Compound, Symmetry, Case, Method, Remark, Result
CN3Zr4, P4/mmm, "(110)-oriented surface, thickness t = 11.5 Å", DFT (PBEsol), -, density of states within about 0.2 eV of the Fermi energy 0.353 states/eV per atom
AgBiZn, C2/m, "Cu incorporated on the Zn sublattice, substitution level 1/8", r2SCAN+SOC, doubtful: it includes the strain energy of another functional's geometry, energy of substitution 0.2 eV
CGaNSc3, P-3m1, "Ge incorporated on the Ga sublattice, substitution level 1/6", HSEsol, -, density of states within about 0.4 eV of the Fermi energy 0.360 states/eV per atom
HfO4Sn, Pnc2, -, r2SCAN meta-GGA, -, enthalpy of formation -2.9 eV atom⁻¹
BPPt6Sr2, R-3m, "neutral interstitial P, 30-atom cell, μi = μi(pure element)", OFR2, doubtful: it includes the strain energy of another functional's geometry, ΔEf 0.5 eV
GeTe2, I-42d, -, MACE-MPA-0 (machine-learned potential), doubtful: it relaxed to a cell whose proportions differ from the given one's by over 8%, cell volume per atom 35 Å³/atom
ordered CaAl1.5Ga2.5, C222, -, r2SCAN meta-GGA, -, density of states within about 0.4 eV of the Fermi energy 0.264 states/eV per atom; mixing energy relative to CaAl4 and CaGa4 in the I4/mmm structure -58.49 meV atom⁻¹
O12Ti6W, R-3, -, MACE-MPA-0 (machine-learned potential), -, Hill shear modulus 51.98 GPa; polycrystalline Young's modulus (Hill) 142.3 GPa; c11 249.2 GPa; c12 159.4 GPa; c13 141.6 GPa; c33 247.1 GPa
ordered CaPb2TeSe1.5S0.5, Pmmm, -, LAK, -, directionally averaged hole effective mass (harmonic mean) 0.182 m₀; median photon energy of the optical transitions 3.552 eV; mixing energy relative to Ca2Pb4Te3Se3 and Ca2Pb4Se3S3 in the Pmmm structure 6.532 meV atom⁻¹
ordered Ba0.5Ca0.5Mg0.5Zn0.5, F-43m, "neutral C at an interstitial site, simulation box of 32 atoms", HSE06 hybrid DFT, -, density of states within about 0.4 eV of the Fermi energy 0.705 states/eV per atom
VFe3, Fmmm, -, MS-B86bl, doubtful, calculated band gap Eg 0.0 eV
CoSiZr, Cmcm, -, PBEsol+DMFT, -, largest long-lived d-shell local moment in the paramagnetic state 0.081 Bohr magnetons; largest unscreened (instantaneous) d-shell local moment 1.408 Bohr magnetons; QP mass enhancement 1.194